the reaction Ni(tmeda)* → Ni* + tmeda* on Si-terminated NiSi2(111) precovered with 15.6 Ni per nm² (1.15 nm² cell, tmeda: tetramethylethylenediamine) was studied in harmonic transition-state theory on r2SCAN+rVV10//rev-vdW-DF2 (remark: the same calculation in rev-vdW-DF2 missed its lab check on clean surfaces' barriers; the barrier may be too high, as the path starts above the reactants' lowest state; the saddle has no imaginary mode on a rigid slab; the program warned about an electronic state), where its log10 of the forward rate constant in s⁻¹ (200 °C) equals 4.9, its log10 of the forward rate constant in s⁻¹ (300 °C) equals 6.1, its log10 of the forward rate constant in s⁻¹ (400 °C) equals 6.9 and its log10 of the backward rate constant in s⁻¹ (300 °C, per site at unit coverages) equals 6.5.

the reaction CH2NH* → CH2* + NH* on Al/Cu-terminated θ-CuAl2(101) was studied in harmonic transition-state theory on RPBE//rev-vdW-DF2, where its log10 of the forward rate constant in s⁻¹ (200 °C) equals -0.1, its log10 of the forward rate constant in s⁻¹ (300 °C) equals 2.3, its log10 of the forward rate constant in s⁻¹ (400 °C) equals 4.0, its log10 of the backward rate constant in s⁻¹ (300 °C, per site at unit coverages) equals -1.7 and its log10 of the reaction probability per collision from the gas (300 °C) equals -7.7.

Within harmonic transition-state theory on optB88-vdW//rev-vdW-DF2, the dissociation step *CHC → *CH + *C on the (100) facet of Rh (remark: the same calculation in rev-vdW-DF2 missed its lab check on barriers) is found to have a log10 of the forward rate constant in s⁻¹ (200 °C) of 0.3, a log10 of the forward rate constant in s⁻¹ (300 °C) of 2.5, a log10 of the forward rate constant in s⁻¹ (400 °C) of 4.0 and a log10 of the backward rate constant in s⁻¹ (300 °C, per site at unit coverages) of -4.1.

Within harmonic transition-state theory on RPBE//rev-vdW-DF2, the splitting of surface-bound MoF5 into adsorbed MoF4 and one fluorine adatom on the silicon-terminated (112) face of tetragonal MoSi2 precovered with 5.6 iodine atoms per square nanometer (1.24 nm² cell) (remark: the surface itself rearranges; the layer rearranges into a higher form than its reference, and a lower one may exist; the search may have missed a lower arrangement of the layer; may be too fast, as any rise to the separated fragments isn't counted; further bonds break past the saddle; the reactant is unbound in this method, so this means little) is found to have a log10 of the forward rate constant in s⁻¹ (200 °C) of -4.6, a log10 of the forward rate constant in s⁻¹ (300 °C) of -1.8 and a log10 of the forward rate constant in s⁻¹ (400 °C) of 0.2.